{"compound": "ScPtIn2", "space_group": "C2/m, monoclinic", "system": "neutral antisite Pt on the In sublattice (4-fold site), 32-atom cell, from the pure elements", "method": "r2SCAN", "ΔEf [eV]": -0.35}
{"compound": "Co8Ge", "space_group": "I4/mmm, tetragonal", "system": "neutral Co vacancy (next to 10 Co and 2 Ge), 27-atom cell, Co-rich", "method": "r2SCAN", "ΔEf [eV]": 1.23}
{"compound": "PBr5", "space_group": "Pbcm", "system": "neutral Br vacancy (site 1 of 4), 48-atom cell, Br-rich", "method": "PBEsol", "ΔEf [eV]": 1.73}
{"compound": "KMo6S8", "space_group": "R-3, rhombohedral", "system": "neutral H in an interstitial position, 30-atom cell, from the pure elements", "method": "HSE06", "remark": "doubtful: it includes the strain energy of another functional's geometry", "ΔEf [eV]": -0.12}
{"compound": "CrMnFeGa", "space_group": "F-43m, cubic", "system": "neutral H in an interstitial position, 32-atom cell, from the pure elements", "method": "PBEsol", "ΔEf [eV]": 0.58}
{"compound": "Pd2AuSi4", "space_group": "R-3m, rhombohedral", "system": "neutral Pd vacancy, 28-atom cell, from the pure elements", "method": "vdW-DF2", "remark": "doubtful: it includes the strain energy of another functional's geometry", "ΔEf [eV]": -0.17}
{"compound": "HfTiZnGa", "space_group": "I-4m2, tetragonal", "system": "neutral antisite Ti on the Ga sublattice, 32-atom cell, from the pure elements", "method": "PBEsol", "ΔEf [eV]": 1.48}
{"compound": "YSnSe2O", "space_group": "P4/nmm, tetragonal", "system": "neutral Se vacancy (4-fold site), 30-atom cell, from the pure elements", "method": "rVV10", "ΔEf [eV]": 1.08}
{"compound": "SrPt5Sb", "space_group": "P-1", "system": "neutral Sb-on-Pt antisite (site 2 of 5), 42-atom cell, from the pure elements", "method": "LDA", "remark": "doubtful: it includes the strain energy of another functional's geometry", "ΔEf [eV]": 0.29}
{"compound": "TaPt4Zn3", "space_group": "P4/mmm, tetragonal", "system": "neutral Pt vacancy (next to 4 Pt, 4 Ta and 4 Zn), 32-atom cell, from the pure elements", "method": "MACE-MPA-0 (machine-learned potential)", "ΔEf [eV]": 2.35}
{"compound": "Pd4CuSn", "space_group": "C2/m, monoclinic", "system": "neutral Cu vacancy, 36-atom cell, from the pure elements", "method": "r2SCAN", "ΔEf [eV]": 1.00}
{"compound": "Ta2Se", "system": "neutral Ta vacancy (14-fold site) in a sheet, 54-atom cell, Se-rich", "method": "PET-OMat-S (machine-learned potential)", "ΔEf [eV]": 2.35}
{"compound": "Zr5Pb3", "space_group": "P63/mcm, hexagonal", "system": "neutral Pb vacancy, 32-atom cell, Pb-rich", "method": "vdW-DF-C09", "remark": "doubtful: it includes the strain energy of another functional's geometry", "ΔEf [eV]": 3.50}
{"compound": "Ca2IrRh3", "space_group": "R-3m, rhombohedral", "system": "neutral antisite Rh on the Ir sublattice, 24-atom cell, from the pure elements", "method": "r2SCAN-L", "remark": "doubtful: it includes the strain energy of another functional's geometry", "ΔEf [eV]": 0.18}
{"compound": "Pd2AgSe4", "space_group": "Fd-3m, cubic", "system": "neutral antisite Ag on the Pd sublattice, 56-atom cell, from the pure elements", "method": "r2SCAN", "ΔEf [eV]": 1.09}
{"compound": "HfCrAl4", "space_group": "Pmma, orthorhombic", "system": "neutral N in an interstitial position, 24-atom cell, from the pure elements", "method": "HSE06", "remark": "doubtful: it includes the strain energy of another functional's geometry", "ΔEf [eV]": -0.83}
{"compound": "LiNi2IO6", "space_group": "R3", "system": "neutral I-on-Li antisite, 40-atom cell, from the pure elements", "method": "r2SCAN", "remark": "doubtful: it includes the strain energy of another functional's geometry", "ΔEf [eV]": 8.49}
{"compound": "CdS", "space_group": "P1, triclinic", "system": "neutral Cd vacancy (site 3 of 6), 36-atom cell, Cd-rich", "method": "rev-vdW-DF2", "remark": "doubtful: it includes the strain energy of another functional's geometry", "ΔEf [eV]": 3.75}
{"compound": "Ca3Pt7Al2", "space_group": "C2/m, monoclinic", "system": "neutral Pt vacancy (7-fold site), 36-atom cell, from the pure elements", "method": "LDA", "remark": "doubtful: it includes the strain energy of another functional's geometry", "ΔEf [eV]": 2.61}
{"compound": "Ga4P2AsSb", "space_group": "Pm", "system": "neutral Sb-on-As antisite, 32-atom cell, from the pure elements", "method": "PBEsol+D3(BJ)", "ΔEf [eV]": 0.55}
{"compound": "HfZr3SeTe7", "space_group": "Pm, monoclinic", "system": "neutral Te vacancy (site 2 of 7), 24-atom cell, from the pure elements", "method": "MACE-MPA-0 (machine-learned potential)", "remark": "doubtful: it includes the strain energy of another functional's geometry", "ΔEf [eV]": 2.34}
{"compound": "In5AlAs5Sb", "space_group": "P3m1, trigonal", "system": "neutral native In interstitial, 36-atom cell, from the pure elements", "method": "PET-OMat-S (machine-learned potential)", "ΔEf [eV]": 1.71}
{"compound": "MgAg5Zn", "space_group": "P4/mmm", "system": "neutral Zn-on-Ag antisite (11-fold site), 28-atom cell, from the pure elements", "method": "PET-OMat-S (machine-learned potential)", "ΔEf [eV]": 0.10}
{"compound": "Ba3As2P", "space_group": "P-62m, hexagonal", "system": "neutral Ba vacancy (site 1 of 2), 36-atom cell, from the pure elements", "method": "PET-OMat-S (machine-learned potential)", "ΔEf [eV]": 3.17}